| formula | space group | case | theory | mean distance to the nearest neighbour [Å] | distance between the film's outermost nuclei [Å] | shortest distance between two atoms [Å] |
|---|---|---|---|---|---|---|
| ZrTi₅N₆(100) | C2/m | 12.8 Å thick film | GGA-PBEsol | 2.077 | 10.88 | 2.011 |